formula, space group, case, theory, volume per atom [Å³/atom]
Al1 La2 O6 Sc1, P-6m2, -, MACE-MPA-0 (machine-learned potential), 14.5
F1 Hg2 P1, R3m, -, SevenNet-l3i5 (machine-learned potential), 24.8
ordered ZnS0.5Se0.5, Cm, -, DFT-PBEsol, 20.8
O5 Ti1 W1, I4mm, at 12 GPa, vdW-DF-cx, 15.8